According to DFT (r2SCAN), Tl₇InS₄ (space group P3m1, No. 156) has a hole mass (harmonic mean over directions) of 0.651 m_e, a highest zone-centre vibration of the computed cell of 220.7 cm⁻¹ and an energy of mixing from In2S and Tl2S in the P-3m1 structure of -4.289 meV/atom.
According to DFT (r2SCAN), Au₂HgSiS₃Se (space group Cm, No. 8) has a hole mass (harmonic mean over directions) of 0.453 m_e.
At the mBJ level, Cd₃BeSeTe₃ (space group Pmm2, No. 25) shows a hole mass (harmonic mean over directions) of 0.348 m_e.
At the rVV10 level, CaMnBr₆ (space group C2, No. 5) (remark: doubtful) shows a hole mass (harmonic mean over directions) of 0.910 m_e.
According to DFT-PBEsol, BeCdZnTe2Se (space group C2) has a hole mass (harmonic mean over directions) of 0.232 m_e, a shear modulus (Hill average) of 23.92 GPa, a Young's modulus (Hill average) of 62.50 GPa, a Poisson's ratio (Hill average) of 0.306 and a longitudinal speed of sound in a polycrystal of 3.913 km/s.
According to rMS-RPBEl, Rb₂PdAsP (space group P2₁/m, No. 11) (remark: doubtful) has a hole mass (harmonic mean over directions) of 0.819 m_e.
According to optB88-vdW, Cu2CdTiS2Se2 (space group C2) (remark: doubtful) has a hole mass (harmonic mean over directions) of 0.837 m_e.
According to MGGAC, RbTlSe (space group R3m, No. 160) has a hole mass (harmonic mean over directions) of 1.020 m_e.
At the AM05 level, RbKSe (space group P4/nmm, No. 129) (remark: doubtful) shows a hole mass (harmonic mean over directions) of 1.644 m_e.
At the DFT (r2SCAN) level, Na₂YAuI₅Br (space group P1, No. 1) shows a hole mass (harmonic mean over directions) of 0.824 m_e.
According to DFT (r2SCAN), CaSn₃PbS₅ (space group Imm2, No. 44) has a hole mass (harmonic mean over directions) of 0.173 m_e.
At the r2SCAN+D3(BJ) level, ScIn₃S₆ (space group R3, No. 146) shows a hole mass (harmonic mean over directions) of 0.950 m_e.
According to AM05, CaAcGaO₄ (space group I4mm, No. 107) has a hole mass (harmonic mean over directions) of 2.855 m_e.
At the DFT (r2SCAN) level, Cs₂Ge₂BrCl₅ (space group Cm, No. 8) shows a hole mass (harmonic mean over directions) of 0.945 m_e.
According to DFT (LDA), Ba₂BiSbO₂Te₃ (space group Cm, No. 8) has a hole mass (harmonic mean over directions) of 0.290 m_e.
According to hybrid DFT (HSE06), Ac₄N₂SeO₂ (space group C2/m, No. 12) has a hole mass (harmonic mean over directions) of 0.671 m_e.
According to r2SCAN+rVV10, KPbIrH₆ (space group F4̄3m, No. 216) (remark: doubtful) has a hole mass (harmonic mean over directions) of 2.728 m_e.
At the r2SCAN+rVV10 level, In₂AlGaB₂P₆ (space group P1, No. 1) shows a hole mass (harmonic mean over directions) of 0.267 m_e and an energy of mixing from InGaBP3 and InAlBP3 in the Cm structure of 0.148 meV/atom.
According to SCAN+rVV10, TiSiC2 (space group R3m) (remark: doubtful) has a hole mass (harmonic mean over directions) of 0.763 m_e.
At the DFT-PBEsol level, MgSbS₂I (space group C2/m, No. 12) shows a hole mass (harmonic mean over directions) of 0.591 m_e, a shear modulus (Hill average) of 24.91 GPa, a Young's modulus (Hill average) of 61.80 GPa, a highest zone-centre vibration of the computed cell of 319.3 cm⁻¹, a Poisson's ratio (Hill average) of 0.240 and a longitudinal speed of sound in a polycrystal of 3.983 km/s.
According to optPBE-vdW, RbK₃O₂ (space group P4̄m2, No. 115) has a hole mass (harmonic mean over directions) of 3.702 m_e.
According to DFT (r2SCAN), Cs₄SSe (space group P4/mmm, No. 123) (remark: doubtful) has a hole mass (harmonic mean over directions) of 2.327 m_e.
At the DFT (r2SCAN) level, LiAg2NbSe2S2 (space group P2) shows a hole mass (harmonic mean over directions) of 0.796 m_e, a highest zone-centre vibration of the computed cell of 434.0 cm⁻¹ and an energy of mixing from LiAg2NbSe4 and LiAg2NbS4 in the P-42m structure of -2.728 meV/atom.
At the mTASK level, Fr2NaGaF6 (space group Fm-3m) (remark: doubtful) shows a hole mass (harmonic mean over directions) of 3.888 m_e.
At the DFT-PBEsol level, Sr₃GeO₄ (space group Amm2, No. 38) shows a hole mass (harmonic mean over directions) of 0.550 m_e.
According to DFT (LDA), GaAlBP3 (space group P3m1) has a hole mass (harmonic mean over directions) of 0.268 m_e.
According to DFT-PBEsol, GaAlB₂N₄ (space group Amm2, No. 38) has a hole mass (harmonic mean over directions) of 0.619 m_e, a shear modulus (Hill average) of 178.4 GPa, a Young's modulus (Hill average) of 437.4 GPa, a Poisson's ratio (Hill average) of 0.226 and a Vickers hardness (empirical estimate) of 26.94 GPa.
According to r2SCAN+D3(BJ)-ATM, Cs₃TlCl₄ (space group I4/mmm, No. 139) has a hole mass (harmonic mean over directions) of 0.889 m_e and a highest zone-centre vibration of the computed cell of 131.0 cm⁻¹.
According to GLLB-SC, RbLiS (space group P4/nmm, No. 129) has a hole mass (harmonic mean over directions) of 1.289 m_e.
According to DFT (LDA), LuSbO₄ (space group Cmmm, No. 65) has a hole mass (harmonic mean over directions) of 1.142 m_e, a shear modulus (Hill average) of 88.92 GPa, a Young's modulus (Hill average) of 231.2 GPa, a Poisson's ratio (Hill average) of 0.300 and a longitudinal speed of sound in a polycrystal of 6.218 km/s.
At the optB88-vdW level, YScGe₂O₇ (space group C2, No. 5) shows a hole mass (harmonic mean over directions) of 2.241 m_e.
According to DFT (r2SCAN), LiMgTeI (space group P3m1) (remark: doubtful) has a hole mass (harmonic mean over directions) of 0.522 m_e.